DFT results

Formula	System	Method	Remark	Result
N vacancy in the near-interface region of Si₃N₄ on polar-face GaN	3.9 Å into the GaN from its (0001) gallium-face interface with Si₃N₄ (interface 1)	r2SCAN	one site in one model; one charge is only metastable; the same calculation in HSE06 missed its lab check	(+3/+2) charge transition level above the VBM of GaN -0.06 eV; (+3/+1) charge transition level above the VBM of GaN -0.08 eV; (+2/+1) charge transition level above the VBM of GaN -0.09 eV; (0/-1) charge transition level above the VBM of GaN 2.51 eV
near-interface Ga dangling bond (3 × N back bonds) with NH₂ added, SiO₂ on polar GaN faces	0.7 Å into the GaN from its (0001) gallium-face interface with SiO₂ (interface 1)	TASK	one site in one model; a metastable level in HSE06; a lower structure may be missing; the passivant also bonds to other atoms; its depth differs with its charge; the same calculation in HSE06 missed its lab check	(+2/+1) charge transition level above the VBM of GaN 0.11 eV
vacant Ga site near the interface of pseudomorphic Al₀.₅Ga₀.₅N on GaN(0001)	4.2 Å deep in GaN from interface 2, the N-polar (0001̄) face of GaN in contact with Al₀.₅Ga₀.₅N, 4-fold N coordinated	HISS	one site in one model; the same calculation in HSE06 missed its lab check	(0/-1) charge transition level above the VBM of GaN 1.80 eV; (-1/-2) charge transition level above the VBM of GaN 2.27 eV; (-2/-3) charge transition level above the VBM of GaN 2.70 eV
•N≡Ga3 dangling bond with an added H, near the interface of Al₂SiO₅ on GaN(0001)	1.2 Å into the GaN from its (0001̄) nitrogen-face interface with Al₂SiO₅ (interface 2)	HISS	one site in one model; a metastable level in HSE06; a lower structure may be missing; the carrier is trapped on other atoms nearby; the same calculation in HSE06 missed its lab check	(+1/0) charge transition level above the VBM of GaN 1.36 eV